Calculated properties

* RhSn4 in Ccce, (110) surface, 11.1 Å film: r2SCAN meta-GGA work function 4.28 eV